Computed values

rutile TiO₂, epitaxial (101) film, -0.5% in-plane biaxial strain, P21/c symmetry / r²SCAN+rVV10 (remark: not checked against measurements) / strain energy relative to the stress-free cell: 1.9 meV per formula unit / mean in-plane stress (positive if tensile): -2.1 GPa